Simulation summary

Task: estimate the DFT (PBEsol) result for the band of the symmetric Si-C stretch of CH3 bonded to Si (mixed with the symmetric Si-O stretch of O bonded to two Si; one mode per cell) at the reacting site before the step O-SiMe3* + SiH2Cl2 → O-SiH2Cl* + SiMe3Cl (earlier: SiMe3(NMe2) binds at O-H and loses NMe2 as HNMe2) on α-cristobalite SiO2(101) with 4.9 single silanols per nm² (1.6 nm² cell).
Answer: mean length of the bonds involved in the stretch 1.864 Å